Simulation summary

According to r2SCAN meta-GGA, the 24 Ga atoms in amorphous form of InGaZnO4 (quenched structure 1, no defects) (remark: not checked against measurements; a learned potential made the glass) has an initial-state ΔBE(Ga 1s), avg. of the 19 atoms bonded to 4 O vs. avg. of all Ga of -0.01 eV and an initial-state ΔBE(Ga 1s), avg. of the 5 atoms bonded to 5 O vs. avg. of all Ga of 0.03 eV.
According to r2SCAN meta-GGA, the 12 Ga atoms in amorphous In-Ga-Zn oxide (In:Ga:Zn = 3:1:2) (defect-free, quenched sample 3) (remark: not checked against measurements; a learned potential made the glass) has an initial-state ΔBE(Ga 1s), avg. of the 10 atoms bonded to 4 O vs. avg. of all Ga of 0.03 eV.